First-principles data

Within MACE-MPA-0 (machine-learned potential), the (110) facet of RuAl2 in I4/mmm, #139 (17.8 Å thin film) is found to have a surface energy γ of 1.4 J/m^2.

The (001) surface of HfZr2N3 in Immm (19.3 Å film) was studied in PBEsol, where its surface energy γ equals 2.8 J/m^2.

Within PBEsol, the (11-20) facet of ZnSiN2 in R3m, #160 (7.6 Å thin film) is found to have a surface energy γ of 1.3 J/m^2.

Within r2SCAN+D3(BJ), the (11-20) facet of ordered Cd0.6Zn0.4S0.6Se0.4 in R3m, #160 (8.1 Å thin film) (remark: doubtful: it includes the strain energy of another functional's geometry) is found to have a surface energy γ of 0.5 J/m^2.

The (11-20) facet of ordered Mg0.5Cd0.5S in P3m1, #156 (10.2 Å thin film) was studied in SevenNet-l3i5 (machine-learned potential), where its surface energy γ equals 0.4 J/m^2.

The (10-10) surface of Ta2NbN3 in P-62m (13.3 Å film) was studied in PET-OMAD-S (machine-learned potential), where its surface energy γ equals 3.1 J/m^2.

Within PET-MAD-S 1.6 (machine-learned potential), the (001) facet of AlSc2N3 in Immm, #71 (18.5 Å thin film) is found to have a surface energy γ of 3.0 J/m^2.

Within non-SCC DFTB+LJ (tight binding), the (11-20) surface of w-BN in P63mc (11.5 Å film) is found to have a surface energy γ of 1.5 J/m^2.

Within r2SCAN, the (010) facet of PtCu2 in P2_1/m, #11 (6.7 Å thin film) is found to have a surface energy γ of 1.9 J/m^2.

The (100) surface of BiCuSeO in P4/nmm (7.9 Å film) was studied in MACE-MPA-0 (machine-learned potential), where its surface energy γ equals 0.3 J/m^2.

Within PBEsol, the (001) facet of rock-salt HfN (11.3 Å thin film) (remark: doubtful: it includes the strain energy of another functional's geometry) is found to have a surface energy γ of 1.8 J/m^2.

Within PET-OMAD-S (machine-learned potential), the (001) facet of SrCaSi in Pnma, #62 (9.1 Å thin film) is found to have a surface energy γ of 0.6 J/m^2.